First-principles data

With HSE06, we obtain for interstitial H (charge 0; as H on metal; nearest metals Zn at 1.8 Å, Zn at 1.9 Å, In at 2.0 Å, Zn at 2.4 Å and Ga at 3.2 Å) in amorphous indium gallium zinc oxide with an atomic ratio of In:Ga:Zn = 2:1:1 (remark: not checked against measurements; a learned potential made the glass) a −U/2 with U = E(q+1) + E(q−1) − 2E(q), positive if this form is never stable, counting only the hydride at -1 of 2.26 eV.

With transition-state theory with Eckart tunneling on ωB97M-V//ωB97X-D3(BJ), we obtain for the gas-phase abstraction Ni(Me-amd)2 + CH3 → Ni(CH3NC(CH3)NCH2)(Me-amd) + CH4 (Me-amd: N,N'-dimethylacetamidinate) (remark: not checked against measurements) a log10(k_∞/k_coll) at 100 °C of -7.8, a log10(k_∞/k_coll) at 200 °C of -7.0, a log10(k_∞/k_coll) at 300 °C of -6.5 and a log10(k_∞/k_coll) at 400 °C of -6.0.

Calculations on a Ga atom (with a share of the trapped electrons; neighbours O at 1.82, 1.88 and 1.90 Å; nearest metal In at 2.58 Å; 1.65 Å from the defect) at an O vacancy with one H 3.6 Å away (charge -1; as H on metal; the missing O was bonded to 1 In and 2 Ga; the metals nearest to the vacant site are In at 1.5 Å, Ga at 1.7 Å, In at 2.5 Å, Ga at 3.0 Å and Ga at 3.3 Å) in amorphous In-Ga oxide (In:Ga = 1:2) with LAK ΔSCF on r2SCAN geometries (remark: not checked against measurements; a learned potential made the glass; metals trap two of the electrons, and in HSE06 such forms are almost never as stable as charge +1; without the cell's charged background, about 0.2 eV higher per unit of positive charge) yield a Ga 2p core-level binding energy shift relative to the Ga average in the defect-free film of -0.96 eV.

Calculations on wurtzite AlN with Zn on 8.33% of the cation sites and Zr on 8.33% of the cation sites ((0001) film at +1% biaxial strain, one quasi-random Al40Zn4Zr4N48 cell, uniform polarization reversal through the layered hexagonal structure) with PBEsol (remark: not checked against measurements) yield a ferroelectric switching barrier of 257.3 meV per formula unit, an energy of the switched state referenced to the as-built state, dopants staying on the same sites of -0.6 meV per formula unit and a half the switched polarization along c of 118.6 μC/cm².

With r2SCAN molecular dynamics, we obtain for the P recoil in gallium phosphide (GaP) (F4̄3m) (4-fold coordinated by Ga, 144 atoms in the cell, 0 K, knock-on direction ≈3° from [111] and 68° from an outward bond vector, Ga atom 4.0 Å ahead and 2.0 Å off that line) (remark: not checked against measurements; from the kinematics of one head-on collision with a free atom) a minimum hydrogen ion kinetic energy to reach the recoil threshold for any stable defect of 93.4 eV, a minimum helium ion kinetic energy to reach the recoil threshold for any stable defect of 28.1 eV, a minimum boron ion kinetic energy to reach the recoil threshold for any stable defect of 14.9 eV, a minimum fluorine ion kinetic energy to reach the recoil threshold for any stable defect of 12.1 eV, a minimum argon ion kinetic energy to reach the recoil threshold for any stable defect of 11.6 eV and a minimum arsenic ion kinetic energy to reach the recoil threshold for any stable defect of 13.8 eV.

With r2SCAN+rVV10, we obtain for O₂ on clean anatase TiO₂(001) (not dissociated, surface concentration 0.78E14 cm-2) (remark: the real surface's reconstruction is left out; the surface is metastable, as it has a lower form) a net Bader charge of the adsorbate of -0.02 e, an adsorption-induced vacuum level shift of -0.09 eV and an absolute net spin population of the adsorbate from Hirshfeld analysis of 1.94 μB.

Calculations on the fourth intermediate in the aqueous cleavage of the Si-N bond of SiF3-N(SiH3)2 (a cluster model of silicon nitride) by acetic acid (3 further explicit waters, etchant at 1 mol/L, associative path; at this point: adduct) with B3LYP-D4/C-PCM yield a Si-N bond distance (bond to the leaving group) of 1.957 Å.

With HSE06 + transition-state theory with r2SCAN prefactors, we obtain for Cl_i defect in amorphous In-Ga-Zn oxide, cation ratio In:Ga:Zn = 4:2:3 (site-averaged value) (remark: a learned potential made the glass; not checked against measurements; a lower hop is often missed; one hop doesn't show how mobile it is) a log10 of the Cl jump frequency per second via the lowest-barrier path, q = -1, at 100 °C of -2.9, a log10 of the Cl jump frequency per second via the lowest-barrier path, q = -1, at 250 °C of 1.6 and a log10 of the Cl jump frequency per second via the lowest-barrier path, q = -1, at 400 °C of 4.0.